Calculations on α-diboron trioxide with the RPA on two polymorphs (on r2SCAN's orbitals) yield a RPA total-energy difference with respect to the other phase (positive if this one is higher) of 1 meV per atom.
With the RPA on two polymorphs (on r2SCAN's orbitals), we obtain for lithium calcium nitride (LiCaN) in Pnma a RPA total-energy difference with respect to the other phase (positive if this one is higher) of -11 meV per atom.
Calculations on Mg2TeSe in R3m with the RPA on two polymorphs (on r2SCAN's orbitals) yield a RPA total-energy difference with respect to the other phase (positive if this one is higher) of 26 meV per atom.